Computed values

1. Hg2TlI (I4/mmm): r2SCAN+rVV10 volumetric mass density 9.08 g/cm³, E_compound − E_competing phases 110 meV atom⁻¹, energy of cohesion 1.55 eV per atom, N(EF) 0.03 per eV per atom
2. RaSiSe3 (Pnma): HSE06 hybrid DFT calculated direct gap Eg^dir 3.02 eV, calculated band gap including spin-orbit coupling 2.95 eV
3. ScZrTi6N8 (Fm-3m), (100) facet: r2SCAN meta-GGA surface energy σ 1.4 J/m²
4. Na6Mg(SO4)4 (P1): HSE06 hybrid DFT calculated band gap Eg 7.3 eV
5. Na3CuTe2 (Ibam): r2SCAN meta-GGA volume 28 Å³ per atom
6. RbAl7O2N6 (I-4m2): r2SCAN+rVV10 formation energy from the elements -1.9 eV per atom
7. FeNiB (P4/mbm): r2SCAN meta-GGA volume 9 Å³ per atom
8. Ta4Ir2N (Fd-3m), (111) facet: r2SCAN meta-GGA surface energy σ 2.6 J/m²
9. Na3SrTaO5 (P-1): a fit to the RPA's screening (on r2SCAN's bands) screening wave vector 1.34 Å⁻¹
10. YBi3O6 (I-42m), element: O, temperature: 1200, vacancies: 2: PET-MAD corrected by r2SCAN, by classical dynamics (remark: from a line fitted to a curved Arrhenius plot) activation energy for O diffusion with 2% O vacancies from MD with a DFT-corrected potential 1.12 eV
11. 4H-SiC (P63mc): HSE06 hybrid DFT calculated direct gap Eg^dir 4.38 eV; vs observed: SiC (3C, F-43m): smallest direct gap 5.8 eV (X5v-X1c critical point transition, assigned with band calculation, reflectivity)
12. Ta15C13 (R-3m): r2SCAN meta-GGA volume 12 Å³ per atom
13. Yb3Ga2As2S2 (R-3m): r2SCAN meta-GGA volumetric mass density 7.30 g/cm³, E_compound − E_competing phases 31 meV atom⁻¹, energy of cohesion 4.11 eV per atom
14. HfZrNi2Ge2 (P-4m2): r2SCAN meta-GGA calculated band gap Eg 0.8 eV
15. Ca2MgMoO6 (P2_1/c), (112) facet: DFT (PBEsol) surface energy σ 1.1 J/m²
16. KTb2I7 (C2/m): HSE06 hybrid DFT (remark: 4f levels left out) calculated band gap Eg 2.9 eV